- Li4CdP2 (R-3m, no. 166), (11-20) surface plane, 10.9 Å film: BLYP γ_surf 0.46 J/m^2
- Si3CGe2 (P3m1, no. 156), (11-20) surface plane, 7.3 Å film: DFT-PBEsol γ_surf 0.71 J/m^2
- Te (Pm-3m, no. 221), (001) surface plane, 9.6 Å film: DFT-PBE γ_surf 0.14 J/m^2
- CuAl5 (Cmmm, no. 65), (100) surface plane, 3.9 Å film: EAM (force field) γ_surf 1.05 J/m^2
- ordered In0.5Ga0.5N (R-3m, no. 166), (010) surface plane, 9.5 Å film: DFT-PBE γ_surf 1.14 J/m^2
- hcp Cu (P63/mmc), (0001) surface, 19.1 Å film: revPBE (remark: doubtful: it includes the strain energy of another functional's geometry) γ_surf 1.07 J/m^2 [measured: Cu (fcc, Fm-3m): mean surface energy 1.7 J/m²]
- alpha-Ga2O3 (R-3c), (0001) surface, 4.5 Å film: DFT-PBEsol γ_surf 1.19 J/m^2
- B2 CoGa (Pm-3m), (110) surface, 12.2 Å film: DFT-PBEsol (remark: doubtful: it includes the strain energy of another functional's geometry) γ_surf 1.78 J/m^2
- TiNbN2 (I41/amd, no. 141), (001) surface plane, 6.4 Å film: PET-MAD-S 1.6 (machine-learned potential) γ_surf 1.07 J/m^2
- α-Al2O3, (10-11) surface plane, 9.9 Å film: r2SCAN+D3(BJ) γ_surf 2.76 J/m^2 [measured: Al2O3 (R-3c): mean surface energy 1 J/m² (from equilibrium with liquid nickel, sessile drop)]
- Sn2Ge3Se2Te3 (Cm), (010) surface, 4.2 Å film: SevenNet-0 (machine-learned potential) γ_surf 0.14 J/m^2
- K (Im-3m), (111) surface, 16.6 Å film: DFT-PBEsol (remark: doubtful: it includes the strain energy of another functional's geometry) γ_surf 0.15 J/m^2 [measured: K (Im-3m): mean surface energy 0.12 J/m²]
- SnSi2N4 (P21/m, no. 11), (010) surface plane, 4.6 Å film: PBEsol+D3(BJ) (remark: doubtful: it includes the strain energy of another functional's geometry) γ_surf 2.59 J/m^2
- ordered Ga0.5Al0.5N (Pmc21, no. 26), (010) surface plane, 5.5 Å film: MACE-MPA-0 (machine-learned potential) γ_surf 1.45 J/m^2
- CdHgSSe (R3m), (11-20) surface, 8.5 Å film: MACE-MPA-0+D3(BJ) (machine-learned potential) γ_surf 0.37 J/m^2
- rock-salt LiBr, (001) surface plane, 13.5 Å film: DFT (LDA) γ_surf 0.22 J/m^2